| compound | symmetry | theory | bulk modulus [GPa] |
|---|---|---|---|
| SmSF | P4/nmm | DFT-r2SCAN | 112 |
| perovskite CsCaH3 | Pm-3m | DFT-r2SCAN | 25 |